At the an independent-particle absorption spectrum (r2SCAN, shifted to HSE06's gap) level, SbI2F (Imm2) (remark: by direct transitions alone, 0.16 eV above the indirect gap) shows a photon energy at which the absorption coefficient reaches 1 μm⁻¹ of 2.83 eV.
According to r2SCAN, La2MnRhO6 (C2/m, No. 12) has a density of 7.20 g/cm³, a decomposition energy (negative if stable) of 21 meV/atom and an E_coh per atom of 6.04 eV atom⁻¹.